First-principles data

a-InGaZnO4 (low density, 5.53 g/cc), O atom (bonded to 1 In, 2 Ga and 1 Zn at 1.89 to 2.21 Å), quenched, defect-free, sample ID 1 by r2SCAN (remark: such values missed their lab check; a learned potential made the glass) → ¹⁷O C_Q 2.15 MHz, quadrupole asymmetry parameter η 0.35